Computed values

At the PBE0-D3(BJ)/SMD//B3LYP-D4 level, the reaction CH₃C(O)OOH + GeHF₃ → CH₃COOH + GeF₃(OH) in aqueous solution (pure water as a continuum only, non-dissociated solutes at 1 mol/L) (remark: checked against only a few measurements) shows a Gibbs free energy change for the reaction at 25 °C of -347.3 kJ mol⁻¹.

At the r²SCAN-D4/SMD//B3LYP-D4 level, the aqueous reaction H2O + [Si(OH)3(OAl(OH)3)]⁻ → Si(OH)4 + [Al(OH)4]⁻ (pure water as a continuum only, non-dissociated solutes at 1 mol/L) (remark: checked against only a few measurements) shows a Gibbs free energy change for the reaction at 25 °C of 25.4 kJ mol⁻¹.